Calculated properties

Within r2SCAN+rVV10, CaMgSe₄Sr₂ [P2/m] is found to have an electron density of states mass of 0.61 m_e, an effective density of conduction states at 300 K of 1.2e+19 per cm³, a distance to the next conduction band of 0.08 eV, a hole mass of 0.74 m_e, a hole density of states mass of 0.76 m_e and an effective density of valence states at 300 K of 1.7e+19 per cm³. Within r²SCAN, CrNi₆Rh₂ [C2/m] is found to have a resistivity times mean free path along worst axis of 8.59 ×10⁻¹⁶ Ω m² and a spin polarisation of current of -8 %. Cl₅I₃Pu₃ [Amm2] was studied in r2SCAN+rVV10, where its sizes of spin moments (with spin-orbit coupling, Pu) equals 4.83 μB and its net spin moment (with spin-orbit coupling) equals 5.20 μB per formula unit. Within r2SCAN+rVV10, AuBiCl₆K₂ [P1] is found to have a field gradient Vzz (Bi) of -6.72 ×10²¹ V/m², a field gradient's asymmetry (Bi) of 0.58, a quadrupole coupling size (Bi) of 68.6 MHz and a highest NQR line (Bi) of 11.1 MHz.